Simulation summary

| Formula | Symmetry | Case | Functional | Maximum change in position of a host atom [Å] |
|---|---|---|---|---|
| trigonal Ga4NP2Sb | No. 156 | neutral Sb antisite on the N site (Sb_N), periodic cell with 32 atoms | DFT (r2SCAN) | 0.483 |